First-principles data

Q: What does AM05 give for Ag2ScBSe4 (I-4)?
A: The theoretical band gap is 1.35 eV.